Calculated properties

Calculations on intermetallic Ti2TaRh in Ama2 with WC yield a theoretical Eg of 0.0 eV.
With r²SCAN+rVV10, we obtain for C6H3Cl3 in C2/c (at 1 GPa) a theoretical minimum direct band gap of 3.644 eV.
Calculations on intermetallic FeCoPt in P6_3/mmc (P = 6 GPa) with GGA-PBEsol yield a net magnetic moment μ of 1.6 μB/atom.
With HSE06+D3, we obtain for NS2 in P-1 (P = 4.5 GPa) a K0 of 51 GPa.